Computed values

## gaseous Zr(SMe)4, name: tetrakis(methanethiolato)zirconium
ωB97X-D3(BJ) results
Zr-S distance (center to ligand): 2.404 Å
smallest S-Zr-S angle: 108 degrees
largest S-Zr-S angle: 111 degrees